First-principles data

C8H4N2Se2 (P2_1/c, monoclinic); rVV10; V/N: 12.3 Å³ per atom
C3H7NO2 (P-1, triclinic); mTASK; calculated bandgap energy: 8.06 eV
Ru4CuNi2Pt (P4mm, tetragonal); MACE-MPA-0 (machine-learned potential); heat of formation: 0.21 eV per atom
AlGa3BSb5 (R3m, rhombohedral); r²SCAN; elastic Debye temperature θD: 290.2 K
Hf2LiCl6 (P-31m, trigonal), at p = 1.5 GPa; PBEsol; V/N: 20.2 Å³ per atom
NbTaN (Cm, monoclinic), (001) plane strained biaxially by +1.5%, remaining dimensions unchanged; r²SCAN (remark: doubtful); E_strained − E_unstrained: 11.41 meV/atom
Sn2PdSr (Cmcm, orthorhombic); PBEsol (remark: without LO-TO splitting); maximum zone-center phonon frequency (no LO-TO splitting): 199 cm⁻¹
Si2H7NS (Cc, monoclinic), +1.5% (001) biaxial strain; r2SCAN+rVV10; V/N: 12.2 Å³ per atom
Ta7Fe6 (R-3m); r²SCAN; D(E) averaged from about 0.4 eV below to about 0.4 eV above EF: 0.820 states/eV per atom; spin polarization near EF: 8.97 %; maximum spin magnetic moment on a single atom: 2.213 μB
HfSTe (R-3m, rhombohedral); rev-vdW-DF2; heat of formation: -1.26 eV per atom
TiBrI2 (Ama2, orthorhombic), under uniaxial strain of +3% in the [010] direction, other dimensions fixed; LDA (remark: doubtful: the k-mesh, or the interpolation on it, may be too coarse); magnetic moment per atom: 0.12 μB/atom
LaBaNaBr6 (P3, trigonal), (0001) plane strained biaxially by +1%, remaining dimensions unchanged; PBEsol; calculated bandgap energy: 3.20 eV